Compound; Symmetry; System; Functional; Distance from the Pt atom to its nearest neighbour, C (charge -1) [Å]; Displacement of the Pt atom from the lattice site (charge -1) [Å]; Distance from the Pt atom to its nearest neighbour, C (charge -2) [Å]; Displacement of the Pt atom from the lattice site (charge -2) [Å]
4H-SiC; P63mc; Pt on Si's site, on the 2b site with 4 C neighbours at a mean 1.89 Å; DD-RSH-CAM; 2.07; 0.02; 2.08; 0.03
cubic diamond (carbon); -; substitutional platinum atom; HSE06 hybrid DFT; 1.86; 0.00; 1.86; 0.12